{"compound": "ordered Mg0.5Zn0.5Se0.75Te0.25", "space_group": "R3m", "method": "r2SCAN", "conduction-band effective mass [m_e]": 0.17}
{"compound": "HfWO5", "space_group": "Amm2", "method": "HISS", "remark": "doubtful", "conduction-band effective mass [m_e]": 0.33}
{"compound": "CsNa2SbS4", "space_group": "I-42m", "method": "r²SCAN+SOC", "conduction-band effective mass [m_e]": 1.02}
{"compound": "HfZrN2O", "space_group": "I4mm", "method": "BEEF-vdW", "remark": "doubtful", "conduction-band effective mass [m_e]": 0.37}
{"compound": "ordered Mg0.4Hg0.2Zn0.4Te", "space_group": "R3m", "method": "LDA", "conduction-band effective mass [m_e]": 0.08}
{"compound": "BAl3P3As", "space_group": "P3m1", "method": "r²SCAN+D3(BJ)", "conduction-band effective mass [m_e]": 0.21}
{"compound": "CdSb2PbO6", "space_group": "R3", "method": "LDA", "conduction-band effective mass [m_e]": 6.92}
{"compound": "Pb4ZnS3Se2", "space_group": "I4mm", "method": "HSE06", "conduction-band effective mass [m_e]": 0.24}
{"compound": "NbSbO5", "space_group": "P4/n", "method": "PBEsol", "conduction-band effective mass [m_e]": 0.51}
{"compound": "ordered MgSe0.5Te0.5", "space_group": "R-3m", "method": "PBEsol", "conduction-band effective mass [m_e]": 0.24}
{"compound": "Na3Sr3P2Sb", "space_group": "P-62m", "method": "mBEEF", "conduction-band effective mass [m_e]": 0.30}
{"compound": "Hg2GeTe4", "space_group": "I-42m", "method": "r²SCAN+D3(BJ)-ATM", "conduction-band effective mass [m_e]": 0.10}
{"compound": "Ba2PtO4", "space_group": "Pbam", "method": "r²SCAN+rVV10", "remark": "doubtful", "conduction-band effective mass [m_e]": 1.78}
{"compound": "MgMn2O8", "space_group": "P-3m1", "method": "mTASK", "conduction-band effective mass [m_e]": 3.40}
{"compound": "Sr2PtO4", "space_group": "Imma", "method": "PBEsol", "conduction-band effective mass [m_e]": 1.33}
{"compound": "YInSe3", "space_group": "P21/m", "method": "PBEsol", "conduction-band effective mass [m_e]": 0.22}
{"compound": "Mg8Te7O", "space_group": "P3m1", "method": "r2SCAN", "conduction-band effective mass [m_e]": 0.24}
{"compound": "Ba2Cu2STeSe", "space_group": "Cm", "method": "r2SCAN", "remark": "doubtful", "conduction-band effective mass [m_e]": 0.55}
{"compound": "LaLu3O4F4", "space_group": "Imm2", "method": "r²SCAN+D3(BJ)-ATM", "conduction-band effective mass [m_e]": 0.91}
{"compound": "NaAg2ScCl6", "space_group": "R-3", "method": "PBEsol+SOC", "remark": "doubtful", "conduction-band effective mass [m_e]": 2.07}
{"compound": "CsRbLiGaH6", "space_group": "P3m1", "method": "r2SCAN", "conduction-band effective mass [m_e]": 0.42}
{"compound": "La4N2O3", "space_group": "C2/m", "method": "PBEsol", "conduction-band effective mass [m_e]": 1.08}
{"compound": "LiHfPtGa", "space_group": "F-43m", "method": "r2SCAN", "remark": "doubtful: two programs disagree under PBEsol", "conduction-band effective mass [m_e]": 1.73}
{"compound": "Bi3SbSe2Te4", "space_group": "Pm", "method": "r²SCAN+D3(BJ)", "conduction-band effective mass [m_e]": 0.11}
{"compound": "CdBe4S2Se3", "space_group": "Imm2", "method": "HSE06", "conduction-band effective mass [m_e]": 0.44}
{"compound": "BiTeS2", "space_group": "C2", "method": "optB86b-vdW", "conduction-band effective mass [m_e]": 0.33}
{"compound": "ScAl2N3", "space_group": "I-4m2", "method": "BEEF-vdW", "conduction-band effective mass [m_e]": 0.50}
{"compound": "ordered Ca2SnTe0.5Se2.5", "space_group": "C2/m", "method": "r2SCAN", "conduction-band effective mass [m_e]": 0.27}
{"compound": "ordered Sr0.25Ba0.75S", "space_group": "P4/mmm", "method": "PBEsol", "remark": "doubtful", "conduction-band effective mass [m_e]": 0.43}
{"compound": "Mg3BN3 (magnesium boronitride)", "space_group": "P4/mmm", "method": "r2SCAN", "conduction-band effective mass [m_e]": 0.30}
{"compound": "ordered KBaAs0.75P0.25", "space_group": "P-43m", "method": "PBEsol+D3(BJ)", "conduction-band effective mass [m_e]": 0.23}
{"compound": "SrCdO2", "space_group": "P3121", "method": "vdW-DF3-opt2", "conduction-band effective mass [m_e]": 0.37}